Task: estimate the r2SCAN meta-GGA result for Br on Te's site in zinc-blende CdTe [F-43m] (charge +1) (remark: such values missed their lab check, which had only other elements).
Answer: ΔEB(Cd 3d) relative to the perfect crystal (initial state, mean of 4 atoms 3.0 Å from the defect centre) 0.46 eV and ΔEB(Te 3d) relative to the perfect crystal (initial state, mean of 11 atoms 4.6 Å from the defect centre) 0.30 eV